Simulation summary

[LAK with a full core hole on r2SCAN geometries] amorphous InGaZnO4 of low density (5.53 g/cm³), O atom (neighbours In at 2.11 Å (which has 6 O), In at 2.16 Å (6 O), In at 2.17 Å (6 O), In at 2.21 Å (6 O)), defect-free, quenched sample 6, 1 eV broadening, energy scale calibrated to ZnO's measured peak (remark: such values missed their lab check; a learned potential made the glass): O K-edge XANES onset energy at σ = 0.25 Mb = 532.05 eV, O K-edge XAS centroid (528–548 eV) = 538.28 eV, oxygen K-edge absorption peak energy (1st of 2 peaks) = 533.8 eV, O K-edge NEXAFS peak energy (2nd peak out of 2) = 538.5 eV